{"compound": "Al2Mg2Te4Se", "space_group": "P-3m1", "system": "+1% uniaxial deformation along [1-100]", "method": "PET-OMAD-S+D3(BJ) (machine-learned potential)", "strain energy Es [meV per atom]": 0.413, "σ (uniaxial, tension positive) [GPa]": 0.528}